DFT results

MACE-MPA-0 (machine-learned potential) run on TiMoS3Se (P3m1, no. 156) (remark: doubtful: it includes the strain energy of another functional's geometry) finished: formation energy = -0.90 eV/atom